Computed values

In4Al3P7 (space group R3m)
functional: GGA-PBE
volume: 23.9 Å³/atom

FeCoSn2 (space group P2/m)
functional: GGA-PBE
lattice constant a: 5.163 Å
lattice constant b: 4.333 Å
lattice constant c: 9.392 Å
β of the conventional cell: 90.20 °

InAl3N4 (space group Cm)
functional: DFT-LDA
calculated smallest direct gap: 2.292 eV

SnZr3Ge4 (space group P3m1)
functional: GGA-PBE
formation energy: 0.06 eV/atom